DFT results

| compound | system | method | remark | minimum Se-C distance [Å] | d(Se–N) [Å] |
|---|---|---|---|---|---|
| gaseous SeMe(NHtBu)⁻ | doublet, in loosely held pieces, anion of: (tert-butylamido)(methyl)selenium | ωB97X-D3(BJ) | the ion is at best metastable | 1.966 | 3.730 |